Calculated properties

| crystal | functional | remark | result |
|---|---|---|---|
| chalcopyrite MgGeP₂(110) grown on chalcopyrite MgGeAs₂(110) | r2SCAN+rVV10 | - | work of separation 1.71 J/m²; shortest distance across 2.34 Å; interface dipole 0.04 eV |
| tetragonal ZnGeP₂(110) grown on tetragonal CuGaS₂(110) | r2SCAN+rVV10 | - | work of separation 1.71 J/m²; shortest distance across 2.22 Å; interface dipole -0.02 eV |
| R-3m PdCoO2(0001) on P63/mmc Zr(0001) | r2SCAN+rVV10 | - | work of separation 6.00 J/m²; shortest distance across 2.47 Å; contact potential 0.18 eV |
| V(110) in contact with Sc₂O₃(110) (bixbyite structure) | r2SCAN+rVV10 | this method failed a lab check: a work of adhesion's change between two substrates | work of separation 2.00 J/m²; work of adhesion (at most twice the metal's surface energy) 2.00 J/m²; contact angle 108 degrees |